Simulation summary

Within one-shot HSE06 on r2SCAN+rVV10 orbitals and geometries, a vacuum-separated HfO2 (111) slab containing 5 cation planes and constructed from the non-centrosymmetric orthorhombic structure (space group Pca2_1) (bare slab, polar direction along c) (remark: not checked against measurements) is found to have an energy of the crystal that it was cut from relative to the bulk monoclinic (P21/c) phase of 71.9 meV per cation. a vacuum-separated ZrO2 (101) slab containing 12 cation planes and constructed from the non-centrosymmetric orthorhombic structure (space group Pca2_1) (bare slab, polar direction along c, face labels follow the polarization of the bulk-truncated structure) was studied in r2SCAN on r2SCAN+rVV10 geometries (remark: not checked against measurements), where its energy of the crystal that it was cut from relative to the bulk monoclinic (P21/c) phase equals 50.0 meV per cation.